First-principles data

Calculations on the 2D heterostructure Ca(OH)₂/PtTeSe with r²SCAN+rVV10 with HSE06 band edges yield a barrier height for electrons going from the bottom layer to the top layer of 3.40 eV.